| Formula | System | Method | Remark | Share of the named motion in the band [%] |
|---|---|---|---|---|
| SiO₂ (amorphous, surface OH: 4.1 nm⁻²) | band of the symmetric Si-O stretch of O bonded to two Si (mixed with the rock of CH3 bonded to Si; motion of the slab's own bonds; 2 modes per cell) at the reacting site after the step O-H* + O-SiMe2(NMe2)* → (O)2SiMe2* + HNMe2 (earlier: SiMe2(NMe2)2 binds at O-H and loses NMe2 as HNMe2), cell area 1.5 nm² | r2SCAN+rVV10 | one small patch, and a learned potential made the glass; the product may have lower forms; less sure, as it couples to atoms that were held | 43 |